{"formula": "Ge₂AlTaO₆", "sg": "R3", "xc": "vdW-DF-C09", "remark": "doubtful: it includes the strain energy of another functional's geometry", "heat of formation [eV atom⁻¹]": -2.34}
{"formula": "Sr8RhAu2", "sg": "C2/m", "xc": "PET-MAD-S 1.6 (machine-learned potential)", "heat of formation [eV atom⁻¹]": -0.38}
{"formula": "CaCuO₂", "sg": "Cmmm", "xc": "SCAN+rVV10", "remark": "doubtful: it includes the strain energy of another functional's geometry", "heat of formation [eV atom⁻¹]": -2.00}
{"formula": "BaSr₂Fe₂Si₄O₁₄", "sg": "C2", "xc": "r²SCAN", "heat of formation [eV atom⁻¹]": -2.90}
{"formula": "L12 TiIr₃", "xc": "GGA-PBEsol", "heat of formation [eV atom⁻¹]": -0.73}
{"formula": "Ag₂Cr₂SnS₆", "sg": "C2/m", "xc": "r²SCAN", "heat of formation [eV atom⁻¹]": -0.65}
{"formula": "MgZn₃S₂Se₂", "sg": "Pm", "xc": "PET-OMat-S (machine-learned potential)", "heat of formation [eV atom⁻¹]": -0.90}
{"formula": "Ta₂Te₃", "sg": "C2/m", "case": "free-standing 2D crystal, 1 monolayer", "xc": "r2SCAN+D3(BJ)-ATM", "remark": "doubtful: it includes the strain energy of another functional's geometry", "heat of formation [eV atom⁻¹]": -0.34}
{"formula": "ZrPt2S6", "sg": "C2/m", "xc": "r2SCAN+D3(BJ)+SOC", "remark": "doubtful: it includes the strain energy of another functional's geometry", "heat of formation [eV atom⁻¹]": -0.92}
{"formula": "Hg₂AlGa₃Se₄Te₄", "sg": "C2", "xc": "GAM", "remark": "doubtful: it includes the strain energy of another functional's geometry", "heat of formation [eV atom⁻¹]": -0.25}
{"formula": "CaAg₄P₂", "sg": "P4₂/mnm", "xc": "r²SCAN", "heat of formation [eV atom⁻¹]": -0.34}
{"formula": "TiVSn2S8", "sg": "P2/m", "case": "sheet, 1 layer", "xc": "rVV10", "heat of formation [eV atom⁻¹]": -0.68}
{"formula": "Zr₄Ag₄Si₅Ge₃", "sg": "I4̄2m", "xc": "r²SCAN", "heat of formation [eV atom⁻¹]": -0.35}
{"formula": "Zr₄AsN₂S", "sg": "P6̄m2", "xc": "OFR2", "remark": "doubtful: it includes the strain energy of another functional's geometry", "heat of formation [eV atom⁻¹]": -1.69}
{"formula": "In7As4Sb3", "sg": "R3", "xc": "r2SCAN+SOC", "remark": "doubtful: it includes the strain energy of another functional's geometry", "heat of formation [eV atom⁻¹]": -0.32}
{"formula": "CsCo₂P₂", "sg": "I4/mmm", "xc": "LDA", "remark": "doubtful: it includes the strain energy of another functional's geometry", "heat of formation [eV atom⁻¹]": -0.70}
{"formula": "Hf2Mo2C3Si", "sg": "P3m1", "xc": "r2SCAN-L", "remark": "doubtful: it includes the strain energy of another functional's geometry", "heat of formation [eV atom⁻¹]": -0.51}
{"formula": "BaPdGeSi₂", "sg": "I4mm", "xc": "GGA-PBEsol", "heat of formation [eV atom⁻¹]": -0.60}
{"formula": "Ti₄Ir₃", "sg": "P1̄", "xc": "r²SCAN", "heat of formation [eV atom⁻¹]": -0.87}
{"formula": "Nb5Ru3", "sg": "P4/mmm", "xc": "WC", "remark": "doubtful: it includes the strain energy of another functional's geometry", "heat of formation [eV atom⁻¹]": -0.16}
{"formula": "WNi₃", "sg": "Pm3̄n", "xc": "r²SCAN", "heat of formation [eV atom⁻¹]": -0.02}
{"formula": "Ti₃Br₂Cl₄", "sg": "P1", "xc": "rev-vdW-DF2", "remark": "doubtful: it relaxed to a cell whose proportions differ from the given one's by over 8%", "heat of formation [eV atom⁻¹]": -1.62}
{"formula": "Ga₂SiO₅", "sg": "Cmcm", "xc": "HSE", "remark": "doubtful: it includes the strain energy of another functional's geometry", "heat of formation [eV atom⁻¹]": -2.19}
{"formula": "Ba₂LiAg₃In₄", "sg": "P4̄m2", "xc": "TM", "remark": "doubtful: it includes the strain energy of another functional's geometry", "heat of formation [eV atom⁻¹]": -0.25}